CdMgSi$_{2}$P$_{4}$(0 0 1) (space group I-4), outermost layer half a layer of P, subsurface MgSi, from the bulk band edges / DFT (r2SCAN) / electron affinity: 4.23 eV
IrGd$_{6}$O$_{12}$(10-11) (space group R-3), outermost layer O, subsurface O and Gd, from the bulk band edges / DFT (r2SCAN) / electron affinity: 4.79 eV